DFT results

When the (110) surface plane of Mn4CoAl5 (P4/mmm) (7.8 Å thick) is calculated with r²SCAN+rVV10 (remark: doubtful), the near-E_F spin polarization is -36.92 %. When Co substituting for Sn in Au5Sn (R32) (1 in 4) is calculated with HSE12, the near-E_F spin polarization is 0.34 %, the total spin magnetic moment of the cell is 2.05 μB and the largest local magnetic moment (spin contribution) is 2.090 μB. When the (101) surface of MnNi2 (I41/amd) (10.4 Å film) is calculated with r²SCAN+rVV10 (remark: doubtful), the near-E_F spin polarization is -56.05 %. When Rb2OsF6 (Fm-3m) is calculated with r²SCAN+D3(BJ)-ATM, the near-E_F spin polarization is -100 % and the largest local magnetic moment (spin contribution) is 1.180 μB. We ran MS1 on KLaFe2O6 (P4/mmm) (remark: doubtful) and found that its near-E_F spin polarization is -23.02 %. We ran HSE06 hybrid DFT on substitutional Re on the Ru site in pyrochlore Ca2Ru2O7 (substitution level 1/8) and found that its near-E_F spin polarization is 20.21 % and its largest local magnetic moment (spin contribution) is 1.757 μB. We ran DFT (PBEsol) on a neutral Yb antisite on the Ni site in YbNiSb (F-43m) (simulation box of 24 atoms) and found that its near-E_F spin polarization is -15.59 % and its largest local magnetic moment (spin contribution) is 0.222 μB. When the (101) surface plane of Ru2Co2CuAl5 (P4/mmm) (11.6 Å thick) is calculated with r2SCAN meta-GGA (remark: doubtful), the near-E_F spin polarization is -9.00 %. When a neutral missing Er atom in ErIr2Si2 (I4/mmm) (simulation box of 25 atoms) is calculated with DFT (PBEsol), the near-E_F spin polarization is -65.96 %, the total spin magnetic moment of the cell is 10.11 μB and the largest local magnetic moment (spin contribution) is 2.562 μB. We ran PBEsol+U on substitutional Cr on the Ti site in corundum-type titanium sesquioxide (R-3c) (x_Cr = 25%) and found that its near-E_F spin polarization is 51.51 %, its total spin magnetic moment of the cell is 2.059 μB and its largest local magnetic moment (spin contribution) is 2.831 μB. When Heusler NbCo2Al is calculated with mBEEF (remark: doubtful), the near-E_F spin polarization is 91.87 %. We ran vdW-DF2 on ordered TiMn4Al0.25Ga0.75 (P-43m) and found that its near-E_F spin polarization is 1.44 % and its largest local magnetic moment (spin contribution) is 0.049 μB.